Crystal  Space group  Functional  Remark  Formation energy [eV per atom]
cubic Mg₄Te₃O  P4̄3m  HSE06 hybrid DFT  -  -1.3
rhombohedral Ga₃AlAs₃N  R3m  DFT (PBEsol)  -  -0.2
triclinic Mg₃ZnGe₄As₈  P1  DFT (PBEsol)  -  -0.2
monoclinic KInS  P2₁/m  PBEsol+D3(BJ)  doubtful: it relaxed to a cell whose proportions differ from the given one's by over 8%  -0.8